{"formula": "δ-WN", "xc": "AM05", "remark": "without LO-TO splitting", "highest phonon wavenumber at q = 0 (without LO–TO splitting) [1/cm]": 486}
{"formula": "Ti4CN3", "sg": "Cmmm", "xc": "PBEsol", "length of lattice vector a [Å]": 5.984, "unit-cell edge length b [Å]": 8.458, "c lattice constant [Å]": 2.986, "mass per unit volume [g/cm³]": 5.394, "avg. NN distance rNN [Å]": 2.107, "minimum first-shell distance around C [Å]": 2.097}
{"formula": "W3PtS5Se3", "sg": "P3m1", "xc": "LDA", "remark": "doubtful: it includes the strain energy of another functional's geometry", "formation energy per atom [eV atom⁻¹]": -0.62}
{"formula": "Ba2SnO4", "sg": "Pnma", "xc": "PBEsol", "remark": "without LO-TO splitting", "highest phonon wavenumber at q = 0 (without LO–TO splitting) [1/cm]": 694}
{"formula": "ordered TlSe0.125S0.5Te0.375", "sg": "Cmm2", "xc": "PBEsol", "formation energy per atom [eV atom⁻¹]": -0.18}
{"formula": "rock-salt InN", "sg": "Fm-3m", "experimental value": "InN (wurtzite, P63mc): band gap 0.7 eV (298 K, approximate)", "xc": "r²SCAN", "calculated energy band gap [eV]": 0.44}
{"formula": "HfV4N5", "sg": "I4/mmm", "case": "at 3 gigapascals", "xc": "PBE", "mean atomic volume [Å^3/atom]": 9.4}
{"formula": "β-tridymite SiO2", "sg": "P63/mmc", "case": "-0.8% biaxial strain in the (10-10) plane", "xc": "PET-MAD-S 1.6 (machine-learned potential)", "strain energy Es [meV per atom]": 1.534, "mean biaxial stress (tension positive) [GPa]": -1.823}